formula	space group	functional	electron band mass [m_e]
Y2InN3	P-3m1	SCAN	0.44
cristobalite-like boron phosphate	-	PBEsol+D3	1.58